Cu0.125Ag0.875GaS2 [I-42d], random alloy
functional: HSE06 hybrid DFT
calculated Eg (with SOC): 2.14 eV
calculated bowing constant of the band gap: 0.76 eV